First-principles data

formula; symmetry; system; theory; remark; result
tetragonal copper dialuminide (CuAl₂); #140; C16 structure, uniaxial tension along [001], all other stress components relaxed; r2SCAN meta-GGA; -; "bond length d of the most stretched Cu–Cu pair at a tensile strain of 6.9% 2.569 Å; bond length d of the most stretched Cu–Cu pair at a tensile strain of 7.5% 2.584 Å"
Ni substituting for Cu at the Σ5 (210)[001] symmetric tilt grain boundary in fcc Cu; -; one Ni atom per 0.14 nm² of boundary, pulled along its normal at 0 K with the lateral lattice held, 30-site bicrystal 3.6 Å across at its narrowest with boundaries 12 Å apart, strain counted from the clean bicrystal's length; r2SCAN meta-GGA; the boundary hardly binds this guest, so it's unlikely to reach this coverage; "distance between the Cu–Cu neighbours stretched most by the load at the highest stress 3.26 Å; maximum cavity radius at peak stress, measured to the closest nucleus 2.3 Å; largest lateral relative displacement of neighbouring atom pairs at maximum stress 0.1 Å"